First-principles data

LaTiGe₃ [P6₃/mmc, hexagonal] / LAK / density of states N(E) averaged over approximately E_F ± 0.4 eV: 0.280 states/eV per atom
HfCr₃Zn₂N₂ [Cm, monoclinic] / DFT (r2SCAN) / mean Cr–neighbor distance (3 nearest neighbors): 2.035 Å / mean Hf–neighbor distance (3 nearest neighbors): 2.176 Å
Pd₅AuAl₆ [P2/m, monoclinic], (001) surface plane, 19.5 Å thick film / DFT (PBEsol) / surface energy per unit area: 1.37 J/m²
CsLiCuAgBr₄ [C2, monoclinic] / hybrid DFT (HSE06) / crystallographic density D_x: 3.803 g/cm3 / avg. NN distance r_NN: 2.573 Å / lattice parameter a: 10.80 Å / lattice parameter b: 9.322 Å / unit cell dimension c: 6.933 Å / conventional unit-cell parameter β: 127.8 degrees
PdNiSn [P2₁/m, monoclinic], (100) surface plane, 7.7 Å thick film / DFT (PBEsol) / computed electronic band gap: 0.00 eV
NbWV2S8 [Imm2] / r²SCAN+D3(BJ) / density of states N(E) averaged over approximately E_F ± 0.4 eV: 0.326 states/eV per atom / spin polarization P close to the Fermi level: -8.99 % / highest spin moment of any atom: 0.993 Bohr magnetons
Ge₅Si [R32, rhombohedral] / HISS+SOC / computed largest gap near E_F: 0.865 eV / computed E_LUMO − E_HOMO: 0.865 eV
Ti2Pd3Ag [P4/mmm], neutral He interstitial, 24-atom cell / BEEF-vdW / density of states N(E) averaged over approximately E_F ± 0.4 eV: 0.950 states/eV per atom
SrRuAgP [P4/nmm, tetragonal] / DFT (r2SCAN) / lattice parameter a: 3.998 Å / unit cell dimension c: 10.91 Å
ReO₃ [P6/mmm, hexagonal] / DFT-LDA (remark: doubtful: it includes the strain energy of another functional's geometry) / formation enthalpy: -1.67 eV per atom [experimental value: ReO3 (Pm-3m): formation enthalpy -1.568 eV/atom (298 K)]
Ti₅Pt₄NiGe₅ [Cm, monoclinic], neutral titanium-site vacancy (V_Ti) (site 1 of 5), relative to the pure elements, supercell of 45 atoms / DFT (PBEsol) (remark: doubtful) / defect formation energy: 4.11 eV
In5GaN5Sb [P3m1], neutral N vacancy (site 2 of 5), 36-atom cell / DFT (PBEsol) / density of states N(E) averaged over approximately E_F ± 0.4 eV: 0.182 states/eV per atom
NaIn₂BiI₆ [R3, rhombohedral], neutral indium-site vacancy (V_In) (site 1 of 2), relative to the pure elements, supercell of 30 atoms / DFT (PBEsol) / defect formation energy: 0.93 eV
Mo₈Cr [I4/mmm, tetragonal] / DFT (r2SCAN) / lattice parameter a: 9.357 Å / unit cell dimension c: 3.125 Å / crystallographic density D_x: 9.950 g/cm3 / avg. NN distance r_NN: 2.679 Å / mean Mo–neighbor distance (8 nearest neighbors): 2.707 Å
In₂PSb [P-3m1, trigonal], (10-10) surface plane, 6.9 Å thick film / DFT (r2SCAN) (remark: doubtful) / density of states N(E) averaged over approximately E_F ± 0.2 eV: 0.315 states/eV per atom
zinc-blende MgSe [F-43m] / DFT (PBEsol) / G_H: 15.04 GPa / E_VRH: 40.86 GPa / c11: 59.10 GPa / c12: 42.54 GPa / c44: 22.42 GPa / polycrystalline Poisson's ratio ν (Hill average): 0.358
Mn₂CoGe [F-43m, cubic] / DFT (r2SCAN) / density of states N(E) averaged over approximately E_F ± 0.4 eV: 0.602 states/eV per atom / spin polarization P close to the Fermi level: -38.38 % / highest spin moment of any atom: 3.832 Bohr magnetons
Sc₂Pd₂Sn [P4/mbm, tetragonal] / HISS / density of states N(E) averaged over approximately E_F ± 0.4 eV: 0.405 states/eV per atom
Na₂ThAg₂Se₄ [C2/m, monoclinic] / hybrid DFT (HSE06) / lattice parameter a: 15.54 Å / lattice parameter b: 4.244 Å / unit cell dimension c: 7.899 Å / crystallographic density D_x: 5.806 g/cm3 / avg. NN distance r_NN: 2.771 Å / conventional unit-cell parameter β: 117.3 degrees
Sc₅Sb₄Se [Immm, orthorhombic] / DFT-LDA / computed electronic band gap: 0.00 eV
post-perovskite CaIrO₃, antimony-for-iridium substitution (Sb_Ir), 1 out of 6 / SG4 (remark: doubtful: it includes the strain energy of another functional's geometry) / substitutional energy: -2.49 eV
RhNi₃ [Pm-3m, cubic] / DFT (PBEsol) / lattice parameter a: 3.563 Å / crystallographic density D_x: 10.24 g/cm3 / avg. NN distance r_NN: 2.519 Å / minimum nearest-neighbour distance: 2.519 Å
Au [C2/m, monoclinic], (100) surface plane, 8.9 Å thick film / PET-OMat-S (machine-learned potential) / surface energy per unit area: 0.71 J/m² [experimental value: Au (fcc, Fm-3m): mean surface energy 1.4 J/m²]
Ca₃Mg₃In₈ [C2/m, monoclinic], neutral calcium-site vacancy (V_Ca) (17-fold site), calculated in a cell of 28 atoms / HISS / density of states N(E) averaged over approximately E_F ± 0.4 eV: 0.280 states/eV per atom